Calculated properties

Within r2SCAN+D4, the (11-20) surface of Li$_{2}$Ba$_{2}$SbBi (P-6m2, #187) (7.4 Å thick layer) is found to have an electron affinity of 2.94 eV.

The (110) surface of RuOsP$_{4}$ (P2/m, #10) (5.0 Å thick layer) was studied in DFT (r2SCAN), where its electron affinity equals 4.65 eV.

The (010) surface of GaAlAsSb (Pmc21) (21.6 Å film) was studied in HSE12s, where its electron affinity equals 4.06 eV.

Within DFT (r2SCAN), an atomically thin sheet of TiHf$_{2}$S$_{2}$Se$_{4}$ is found to have an electron affinity of 5.41 eV.